formula, space group, system, functional, remark, result
gaseous SeEt2, -, name: diethylselenium, G0W0@ωB97X-D3(BJ)//ωB97X-D3(BJ), -, "binding energy of occupied level 1, counted from the highest, with levels of like energy grouped 8.2 eV; binding energy of occupied level 2, counted from the highest, with levels of like energy grouped 10.5 eV; binding energy of occupied level 3, counted from the highest, with levels of like energy grouped 11.4 eV; binding energy of occupied level 4, counted from the highest, with levels of like energy grouped 12.8 eV; binding energy of occupied level 5, counted from the highest, with levels of like energy grouped 13.1 eV; binding energy of occupied level 6, counted from the highest, with levels of like energy grouped 13.5 eV"
RuAl, Pm-3m, "randomly located aluminum vacancy defects (V_Al), defect site fraction 11.8/100 overall, 24% on Al sites, spin-polarized with FM initial guess", LDA on PBEsol geometries, relaxed without spin, Fermi-level DOS per atom 0.87 states/(eV atom)
amorphous Ga-Zn-O with Ga:Zn = 1:2, -, "O atom (bonded to 1 Ga and 3 Zn; to 1 Ga and 2 Zn without the defect; 3.33 Å from the defect) at an O vacancy holding one H (charge -1; as H on metal; the missing O was bonded to 1 Ga and 2 Zn; nearest metals Zn at 1.5 Å, Ga at 1.6 Å, Zn at 1.9 Å, Ga at 3.2 Å and Zn at 3.2 Å)", r2SCAN meta-GGA, "such values missed their lab check; a learned potential made the glass; metals trap two of the electrons, and in HSE06 such forms are almost never as stable as charge +1", oxygen-17 quadrupolar coupling C_Q 3.04 MHz; asymmetry parameter of the nuclear quadrupole interaction 0.56
a-Al2O3 (7.2 OH/nm²), -, "C atom (bonded to 2 H, N and C; one of 4 alike) of intact adsorbed Hf(NEtMe)4, θ = 0.45 nm⁻²", PBEsol ΔSCF on r2SCAN+rVV10 geometries, "not checked against measurements; one small patch, and a learned potential made the glass; the surface is metastable, as it has a lower form; at best metastable, as a reacted form is lower", "shift in C 1s core binding energy relative to carbon attached to 2 H, N and another C in Hf(NMeEt)4 gas -0.28 eV"
reaction SiHCl3* → SiHCl2* + Cl* on Si-terminated IrSi(011) (axes b < a < c) precovered with 7.6 Si per nm², -, simulation cell of 1.57 nm² in the surface plane, harmonic transition-state theory on rev-vdW-DF2, this method missed its lab check on clean surfaces' barriers; the surface itself rearranges; a pose with a barely broken bond is lower; an adsorbed state may be short-lived; the saddle is mainly another motion than the bond's breaking, "log10 kb (s⁻¹ per site, unit coverages) at 300 °C 0.7"
hydroxylated beta-phase Ga2O3(010) carrying 5.8 on-top OH and 5.8 bridging OH per nm², -, "etch step *Ga + *OH + HBr(g) → *Ga-Br + H2O(g) (HBr turning OH into H2O), periodic slab with a lateral area of 1.37 nm²", rev-vdW-DF2//r2SCAN+rVV10, not checked against measurements; a barrierless path may exist; a better way to the gas may need less; a higher saddle may lie on the way; the saddle covers only a later part of the step, "overall energy barrier (largest increase from any state to a subsequent one, including desorption) 1.22 eV"
Si3Ge in the P-4m2 structure with 0.521% substitution of Si by Ga (1.9×10²⁰ cm⁻³), -, "ordered alloy, periodic array of neutral dopants, site beside 2 Si and 2 Ge, at the undoped r2SCAN lattice, a competing form, moved to the site beside 4 Si, site symmetry -42m", r2SCAN meta-GGA, not checked against measurements, energy relative to the favoured configuration with site symmetry mm2 0.12 eV; average distance from Ga to its nearest neighbors 2.384 Å; displacement Δr of Ga relative to the host lattice site 0.00 Å
monoclinic ZrO2, -, "tantalum–gallium complex (Ta_Zr–Ga_Zr), charge -1, spin 1/2, about C1 symmetry, nucleus: Zr with 7 O at 2.04 to 2.28 Å, 3.42 Å from the atom with the most spin", PBEsol on HSE06 geometries, hardly checked against measurements for such a metal; the isotropic part lacks core polarization, "b(⁹¹Zr) (axial hf coupling, A∥ = a + 2b) 0.61 MHz"
gaseous IrH(chd), -, "name: (1,3-cyclohexadiene)hydridoiridium", binary-encounter-Bethe (BEB) theory on Hartree-Fock orbitals with an ωB97M-V threshold, not checked against measurements, "σ_ion (total, electron impact, 8 eV) 0.0598 Å²"
4H-SiC, P63mc, "nitrogen–sulfur complex (N_i–S_C), 4H polytype, charge 0, spin 1/2, on the hexagonal site of C, about C1 symmetry, nucleus: C with 4 Si at 1.86 to 1.90 Å, 1.86 Å from the atom with the most spin", HSE06 hybrid DFT, "this charge is never the stable one; rough, as it's sensitive to the k-mesh", smallest-magnitude principal component of the carbon-13 HFC tensor 25.1 MHz; ¹³C hyperfine tensor eigenvalue with the second-largest absolute value 25.3 MHz; largest-magnitude principal value of the ¹³C hyperfine tensor 31.3 MHz; part of the ¹³C hyperfine constant a_iso due to core-electron spin polarization -0.50 MHz
amorphous In-Ga-O with In:Ga = 1:1, -, "O atom (neighbours Ga at 1.84 Å (which has 3 O), In at 2.15 Å (6 O), In at 2.16 Å (5 O); 2.44 Å from the defect) at an O vacancy holding one H (charge -1; as H on metal; the missing O was bonded to 2 In and 1 Ga; nearest metals Ga at 1.5 Å, In at 1.8 Å, In at 2.3 Å, Ga at 3.0 Å and Ga at 3.3 Å)", r2SCAN meta-GGA, "not checked against measurements; a learned potential made the glass; it may ionize in a larger cell; metals trap two of the electrons, and in HSE06 such forms are almost never as stable as charge +1; without the cell's charged background, about 0.2 eV higher per unit of positive charge; with the core hole its sign may differ", initial-state O 1s binding energy relative to the average for oxygen in the defect-free film -0.74 eV; initial-state ΔBE(O 1s) vs. the same atom without the defect -0.56 eV
amorphous phase of In-Ga-Zn-O with 1:2:1 cation stoichiometry, -, "Ga atom (bonded to 5 O; 3.68 Å from the defect) at an O vacancy (charge 0; the missing O was bonded to 2 Ga and 1 Zn; nearest metals Zn at 1.6 Å, Ga at 1.7 Å, Ga at 2.3 Å, Ga at 2.8 Å and Zn at 3.7 Å)", r2SCAN meta-GGA, not checked against measurements; a learned potential made the glass; with the core hole its sign may differ, initial-state Ga 1s binding energy relative to the average for gallium in the defect-free film 0.16 eV; initial-state ΔBE(Ga 1s) vs. the same atom without the defect 0.14 eV
wurtzite AlN, P63mc, "calcium–beryllium complex (Ca_Al–Be_Al), lowest-energy configuration for each charge state", HSE06 hybrid DFT, not checked against measurements, "algebraically smallest eigenvalue of Pij, the elastic dipole tensor, in the -1 charge state with EF at the valence-band edge (positive if the crystal expands) 2.0 eV; intermediate principal value of the elastic dipole tensor (positive = expansive) for charge state -1, Fermi level at the VBM 13.1 eV; maximum principal elastic dipole, charge -1, EF − E_VBM = 0 (positive for expansion) 15.5 eV"
SiH2I2* dissociating to SiH2I* + I* on Co/Si-terminated CoSi(100) at 3.2 Me-amd/nm², -, "1.56 nm² cell, Me-amd: N,N'-dimethylacetamidinate", rev-vdW-DF2, this method missed its lab check on clean surfaces' barriers; it may split as it lands; the layer has a lower arrangement that the search missed; the saddle has no imaginary mode on a rigid slab; the saddle is mainly another motion than the bond's breaking, activation energy from the adsorbed reactant 0.40 eV
hexagonal InN, -, "bismuth incorporated on the indium sublattice, μ_Bi − μ_Bi(elemental) = -0.17 eV, μ_In − μ_In(elemental) = 0 eV", r2SCAN with HSE06 band edges, an unsure finite-size correction; not checked against measurements, defect formation energy at the valence band maximum (q = +2) 0.22 eV; defect formation energy with EF halfway between the VBM and CBM 0.90 eV
clean NiAl(110) surface, -, "ordered monolayer of the thiol C6H6S (R-SH → RS* + ½ H2, R = phenyl), 2-molecule cell, 3.46 molecules/nm²", rev-vdW-DF2, this kind of calculation missed its lab check; such tilts were far too large, mean chain tilt from the substrate normal 42.5 degrees
"GaSb:O (F-43m, [O] = 1.1×10²¹ cm⁻³, 6.25% of the Sb sublattice)", -, "neutral dopant array, unrelaxed cell (undoped r2SCAN+rVV10 lattice), site symmetry 3m, SOC off", LAK on r2SCAN geometries, "not checked against measurements; another form is close in energy, and other methods may prefer it; its carriers are neither clearly free nor bound", computed mean energy of the in-gap dopant band (VBM = 0) 0.65 eV; computed onset of the in-gap impurity band (VBM set to zero) 0.00 eV; computed E_top − E_VBM for the impurity band in the gap 0.87 eV; in-gap impurity band filling 50 %; O contribution to the impurity band in the band gap 5 %; contribution from the neighbours of O to the impurity band in the band gap 29 %
amorphous InGaZnO4, -, "O atom (neighbours Ga at 1.87 Å (which has 3 O), In at 2.04 Å (5 O), In at 2.27 Å (5 O), Zn at 2.31 Å (4 O); 2.82 Å from the defect) at an O vacancy holding one H (charge 0; as H on metal; the missing O was bonded to 3 In and 1 Zn; nearest metals Zn at 1.8 Å, In at 2.2 Å, In at 2.4 Å, In at 2.6 Å and Zn at 3.0 Å)", r2SCAN meta-GGA, not checked against measurements; a learned potential made the glass; it may ionize in a larger cell; this form is never the stable one in HSE06, one-third of the trace of the ¹⁷O hyperfine tensor -80.0 MHz; smallest-magnitude ¹⁷O A-tensor principal component -66.0 MHz; intermediate-magnitude principal value of the ¹⁷O hyperfine tensor -66.0 MHz; ¹⁷O hyperfine principal value (largest in magnitude) -107 MHz
BN, F-43m, "B on N's site, charge +3, spin 1/2, about C1 symmetry, nucleus: N with 4 B at 1.55 to 1.58 Å, 2.02 Å from the atom with the most spin", HSE06 hybrid DFT, this charge is never the stable one, PAW-sphere p spin population of the atom 0.077 electrons
"CoSi2(111) (bare, Si-Co-Si termination)", -, "surface Co atom (bonded to 5 Si, and to O of the adsorbate; 0.5 Å below the adsorbate-free surface's top heavy atom) beside reacted RuO4 (split into O3Ru (on Co and Si) and O (on Co and Si)), θ = 0.91 nm⁻²", r2SCAN ΔSCF on r2SCAN+rVV10 geometries, "its lab check passed, but had no case like this; its calibration, in a metal, may not carry over; other products may be lower", Co 2p3/2 core-level binding energy relative to EF (calibrated against one experimental peak) 778.18 eV
clean Si(111)-(2×2) adatom reconstruction, -, "reaction Ga(C2H5)3(g) → Ga(C2H5)2* + C2H5* (dissociative adsorption; Ga(C2H5)2 goes to the Si rest atom and C2H5 to the Si adatom) at an adatom and the nearest rest atom (bare Si and bare Si), 1.54 nm² slab cell", rev-vdW-DF2//r2SCAN+rVV10, r2SCAN+rVV10 missed its lab check on barriers, Ea (relative to the adsorbed state) 0.25 eV; ETS relative to separated reactants -1.08 eV; activation energy of the reverse reaction 1.50 eV
bixbyite Y2O3, -, "zirconium–aluminum complex (Zr_Y–Al_Y), charge 0, spin 1/2, on the Y site with 6 O at a mean 2.28 Å and the Y site with 6 O at a mean 2.28 Å, about C1 symmetry, nucleus: Al with 4 O at 1.82 to 1.86 Å, part of the defect, 3.26 Å from the atom with the most spin", r2SCAN on HSE06 geometries, -, e²qQ/h of ²⁷Al -10.0 MHz; site spin magnetisation (Voronoi-cell integration) 0.009 electrons
Si–N bond-breaking reaction of Si(NHSiH3)2(NH2)-NHSiH3 (a cluster representing silicon nitride) with F⁻ and NH4⁺ in water, -, "associative route in 1 M pre-associated etchant with 3 extra explicit solvent waters, an alternative to the lowest-lying route located", PBE0-D3(BJ)/SMD//B3LYP-D4, this method missed its lab check; ωB97M-V's Si-N barriers are far below those from measured etch rates, Δ‡G at 25 °C (greatest increase from the reactants or any preceding local minimum) 49.7 kJ/mol
"•N≡Ga3 dangling bond with the N replaced by Se, near the interface of SiO2 on polar-face GaN", -, "1.0 Å inside GaN from interface 2, SiO2/GaN on the (000-1) N face", r2SCAN meta-GGA, one site in one model; one charge is only metastable; the same calculation in HSE06 missed its lab check, defect transition level (+1/0) above EV of GaN -0.18 eV
diamond (C), -, "arsenic-vacancy complex (V_C–As_C), net spin moment: 1 μB for charge 0, 0 μB for charge -1", HISS, -, ΔQ in the one-dimensional configuration coordinate diagram (0/-1) 0.27 amu^½ Å; ΔR_max between charge states 0 and -1 0.04 Å
reactant complex for gas-phase abstraction from Ga(C2H5)3 by atomic chlorine to give Ga(CH3CH)(C2H5)2 and HCl, -, doublet spin state, ωB97M-V//ωB97X-D3(BJ), not checked against measurements, relative enthalpy ΔH at 298 K (isolated reactants taken as zero) -206.7 kJ/mol
zinc-blende SiGe, -, "vacancy–phosphorus complex (V_Ge–P_Ge), ordered alloy, total magnetic moment 0 μB for q = +1 and 1 μB for q = 0, metastable configuration for q = 0", r2SCAN meta-GGA, "the same atoms are lower as another defect; from an extrapolated curve; such barriers missed their lab check, and real ones can be far lower", "classical thermal barrier for electron capture from the 1D configuration-coordinate model, starting charge state +1 2.44 eV"
HfZrO4, Pc, "hydrogen–aluminum complex (H_i–Al_Zr), net spin moment: 0 μB for charge 0, 1 μB for charge -1", HSE06 + one-dimensional multiphonon theory, "one charge is never the lowest (negative U); from an extrapolated curve; such values missed their lab check badly, and real capture can be far faster", "direct nonradiative multiphonon electron capture cross section at T = 300 K, initial charge state 0 2.2e-16 cm²; direct nonradiative multiphonon electron capture cross section at T = 150 K, initial charge state 0 4.3e-17 cm²; direct nonradiative multiphonon electron capture cross section at T = 450 K, initial charge state 0 5.3e-16 cm²; direct multiphonon electron capture coefficient at 300 K for the defect in charge state 0 1.9e-09 cm³/s; thermal activation energy of σn near 300 K, electron capture at q = 0 0.06 eV"
amorphous In-Zn-O with In:Zn = 5:1, -, "O atom (neighbours Zn at 1.98 Å (which has 5 O), Zn at 2.02 Å (4 O), In at 2.11 Å (6 O), In at 2.40 Å (6 O)), sample 7, generated by quenching, no defect introduced", HSE06 ΔSCF on r2SCAN geometries, not checked against measurements; a learned potential made the glass, "O 1s chemical shift in binding energy, referenced to the average of all O sites in the defect-free film -0.20 eV"
amorphous In-Zn-O with In:Zn = 1:1, -, "O atom (bonded to 1 In and 3 Zn at 1.92 to 2.16 Å), sample 6, generated by quenching, no defect introduced", LAK on r2SCAN geometries, such values missed their lab check; a learned potential made the glass, oxygen-17 quadrupolar coupling C_Q -1.71 MHz
Mo_6/IrO2(110) (clean surface), -, -, r2SCAN+rVV10, "the thin slab distorts; this method missed its lab check; reactions weren't searched for, so a lower one may exist", ΔE (surface-bond-breaking vs lowest-energy intact configuration) -1.63 eV
an O vacancy with added N near the interface of amorphous Al2O3 on amorphous In3GaZn2O8, -, 6.7 Å into the amorphous In3GaZn2O8 from interface 2, HISS, one site in one model; the defect moves or rebonds away from this site; a lower structure may be missing; includes a wider rearrangement of the stack; an unsure charge correction; its depth differs with its charge; not checked against measurements, "energy released on binding a free N atom, with the Fermi level at the valence-band maximum of amorphous In3GaZn2O8 6.22 eV"